First-principles data

chalcopyrite-type CuPN2, (100) biaxial strain, ε_∥ = +1.6%, ε_⊥ = 0 by r2SCAN (remark: doubtful) => hole effective mass (harmonic mean over directions) 2.085 m_0
Sn3S4Se2, 2D sheet by r2SCAN => hole effective mass (harmonic mean over directions) 0.424 m_0
Na2PbSiSe4 in I-42m, #121 by PBEsol => hole effective mass (harmonic mean over directions) 0.392 m_0, median optical transition energy 4.187 eV
cadmium metaborate in I4/m, #87 by r2SCAN => hole effective mass (harmonic mean over directions) 1.502 m_0
C16H4Cl4N4 in P-1, #2, under biaxial strain of -0.5% in the (001) plane by rVV10 (remark: doubtful) => hole effective mass (harmonic mean over directions) 1.132 m_0
lutetium(III) sulfide in R-3m, #166, under biaxial strain of +1% in the (0001) plane by rev-vdW-DF2 => hole effective mass (harmonic mean over directions) 0.756 m_0, E_strain 1.685 meV atom⁻¹, avg. in-plane stress (+ = tension) 1.200 GPa
2H-gallium(III) phosphide, shear strain of +1.12% between the [1-100] and [11-20] directions by SCAN => hole effective mass (harmonic mean over directions) 0.283 m_0, E_strain 0.433 meV atom⁻¹, τ 0.638 GPa [experimental value: unstrained GaP (sphalerite, F-43m): hole mass 0.67 m_e]
Ba5Bi2OSe in P4/mmm, #123, at the lattice parameters of Ba5Bi2OTe by PBEsol => hole effective mass (harmonic mean over directions) 0.170 m_0, polycrystalline shear modulus in the Voigt-Reuss-Hill approximation 19.45 GPa, Hill-averaged Young's modulus 48.23 GPa, elastic stiffness c11 62.49 GPa, elastic stiffness c12 16.48 GPa
As2S2Se in R3m, #160, under biaxial strain of +0.5% in the (0001) plane by PBEsol+D3 => hole effective mass (harmonic mean over directions) 0.449 m_0
TiSi2O6 in C2, #5, shear strain of +3.6% between the [001] and [010] directions by LDA (remark: doubtful) => hole effective mass (harmonic mean over directions) 2.386 m_0
Sr2HfZrF12 in C222, #21 by MGGAC => hole effective mass (harmonic mean over directions) 3.113 m_0
Mg6SnO8 in Fm-3m, #225, under biaxial strain of +0.75% in the (001) plane by PBEsol (remark: doubtful) => hole effective mass (harmonic mean over directions) 1.545 m_0
La2Sb2O4I3Br in I4mm, #107 by optB88-vdW => hole effective mass (harmonic mean over directions) 1.286 m_0
YAlO3 in Pnma, +1% biaxial strain in the (001) plane, other dimensions held by PBEsol => hole effective mass (harmonic mean over directions) 1.101 m_0, E_strain 2.574 meV atom⁻¹, avg. in-plane stress (+ = tension) 4.417 GPa
MgZn4S3Se2 in Imm2, #44 by r2SCAN => hole effective mass (harmonic mean over directions) 0.424 m_0
K4AuCuAsP in Cm, #8, P = 1 GPa by N12 => hole effective mass (harmonic mean over directions) 1.828 m_0
arsenic(III) selenide in C2/m, #12, P = 4.5 GPa by LDA => hole effective mass (harmonic mean over directions) 0.167 m_0
BaCuBiS3 in P2_1/m, #11, ε_[010] = +1.5%, uniaxial by PBEsol (remark: doubtful) => hole effective mass (harmonic mean over directions) 1.507 m_0
ICl3 in P-1 by LDA => hole effective mass (harmonic mean over directions) 2.324 m_0
zinc tantalate in C2, #5, under biaxial strain of +1.2% in the (001) plane by PBEsol => hole effective mass (harmonic mean over directions) 1.898 m_0, E_strain 2.631 meV atom⁻¹, avg. in-plane stress (+ = tension) 3.085 GPa
boron monophosphide in P6_3/mmc, #194, under biaxial strain of -0.75% in the (0001) plane by rev-vdW-DF2 => hole effective mass (harmonic mean over directions) 0.317 m_0, E_strain 3.039 meV atom⁻¹, avg. in-plane stress (+ = tension) -3.734 GPa
Cd6TiO8 in Fm-3m, #225, P = 2 GPa by r2SCAN => hole effective mass (harmonic mean over directions) 0.872 m_0
Bi2YS4Cl in C2/m, #12, P = 1.5 GPa by mBEEF => hole effective mass (harmonic mean over directions) 0.884 m_0
SrMg5P4 in P-3m1, #164 by r2SCAN => hole effective mass (harmonic mean over directions) 0.363 m_0